Computed values

- Ga₇Si₈AsO₂₈ (P1): r²SCAN calculated density 4.19 g/cm³, ΔE vs. competing phases 63 meV/atom, energy of cohesion 5.66 eV/atom
- V16NSe15 (Cm): r²SCAN calculated density 5.88 g/cm³, ΔE vs. competing phases 78 meV/atom, energy of cohesion 4.67 eV/atom
- Rb₂Sn₃O₇ (Pnma): r²SCAN calculated density 5.97 g/cm³, ΔE vs. competing phases -38 meV/atom, energy of cohesion 4.45 eV/atom
- MgCu2-type GdCo₂: r²SCAN calculated density 9.74 g/cm³, ΔE vs. competing phases 8 meV/atom, energy of cohesion 4.57 eV/atom, D(EF) 1.01 per eV per atom; vs expt.: density = 9.7 g/cm³ (Laves phase)
- CaAg₃In₂ (P6/mmm): r²SCAN calculated density 7.31 g/cm³, ΔE vs. competing phases 63 meV/atom, energy of cohesion 2.82 eV/atom, D(EF) 0.40 per eV per atom
- P2Te3 (R-3m): HSE06+D3 calculated density 6.22 g/cm³, ΔE vs. competing phases 178 meV/atom
- AuSn3Se2 (I4/mmm): r²SCAN+rVV10 calculated density 7.97 g/cm³, ΔE vs. competing phases 44 meV/atom, energy of cohesion 3.59 eV/atom, D(EF) 0.27 per eV per atom
- Al₂SnTe (I-42d): r²SCAN+rVV10 calculated density 4.15 g/cm³, ΔE vs. competing phases 84 meV/atom, energy of cohesion 3.49 eV/atom
- ZrNi₂Si₂ (I4/mmm): GGA-PBEsol calculated density 6.56 g/cm³, ΔE vs. competing phases -25 meV/atom, D(EF) 0.54 per eV per atom
- antiperovskite Tb₃AlC: r²SCAN+rVV10 calculated density 7.33 g/cm³, ΔE vs. competing phases -59 meV/atom, D(EF) 0.16 per eV per atom
- α-PbO2-type titania: r²SCAN+rVV10 calculated density 4.35 g/cm³, ΔE vs. competing phases -148 meV/atom, energy of cohesion 6.92 eV/atom; vs expt.: density = 4350 kg/m³, or 4.35 g/cm³ (α-PbO2 type, orthorhombic, theoretical (X-ray) density); TiO2 (phase not stated): cohesive energy = 6.59 eV per atom (atomization enthalpy at 298 K, from measured heats, thermochemical cycle)
- MgTa₂N₄ (Cmcm): r²SCAN+rVV10 calculated density 9.51 g/cm³, ΔE vs. competing phases 78 meV/atom, energy of cohesion 6.65 eV/atom
- Pb15RuTe24 (P1): r²SCAN+rVV10 calculated density 7.82 g/cm³, ΔE vs. competing phases 117 meV/atom, energy of cohesion 3.11 eV/atom
- SnVO₄ (Cmmm): r²SCAN+U calculated density 5.91 g/cm³, ΔE vs. competing phases 27 meV/atom
- lithium orthotitanate (Cmcm): r²SCAN calculated density 2.61 g/cm³, ΔE vs. competing phases -5 meV/atom, energy of cohesion 5.07 eV/atom
- ScTe₂ (Immm): r²SCAN+rVV10 calculated density 6.13 g/cm³, ΔE vs. competing phases 57 meV/atom, energy of cohesion 4.19 eV/atom, D(EF) 0.28 per eV per atom
- Zn₂Sn₃O₈ (P6₃mc): r²SCAN calculated density 6.49 g/cm³, ΔE vs. competing phases 84 meV/atom, energy of cohesion 4.44 eV/atom
- Mg₃ZnSe₄ (P-43m): r²SCAN calculated density 3.71 g/cm³, ΔE vs. competing phases 16 meV/atom, energy of cohesion 3.39 eV/atom
- Mg₂CdZn₂Te₅ (I-4m2): r²SCAN+rVV10 calculated density 4.91 g/cm³, ΔE vs. competing phases 15 meV/atom, energy of cohesion 2.80 eV/atom
- CdInSbTe (Pmn2₁): r²SCAN+rVV10 calculated density 5.71 g/cm³, ΔE vs. competing phases 15 meV/atom, energy of cohesion 2.66 eV/atom
- Ag₂₄Mg₇TiF₄₈ (P-1): r²SCAN calculated density 5.81 g/cm³, ΔE vs. competing phases 31 meV/atom, energy of cohesion 3.64 eV/atom, D(EF) 0.33 per eV per atom
- KCo₂Se₃ (P2₁/m): r²SCAN calculated density 4.95 g/cm³, ΔE vs. competing phases 49 meV/atom, energy of cohesion 3.56 eV/atom
- Hg₂Ru₂O₇ pyrochlore: r²SCAN calculated density 8.89 g/cm³, ΔE vs. competing phases -59 meV/atom, energy of cohesion 3.90 eV/atom
- Ti4N (Cmmm): r²SCAN+rVV10 calculated density 4.71 g/cm³, ΔE vs. competing phases 35 meV/atom, energy of cohesion 5.76 eV/atom, D(EF) 0.51 per eV per atom